Computed values

According to DFT (PBEsol), Si solute at the Σ9(221)[11̄0] STGB in fcc Cu (one segregated atom for every 0.77 nm² of boundary) (remark: the same calculation in r2SCAN missed its lab check) has a segregation energy from a substitutional site in bulk Cu (negative if bound) (most stable site) of -0.23 eV.